First-principles data

Task: estimate the QSGW result for BeCdSn2P4 (No. 82).
Answer: calculated energy gap 1.82 eV

Task: estimate the HSE06 result for LiMo2O4 (No. 44).
Answer: calculated energy gap 1.39 eV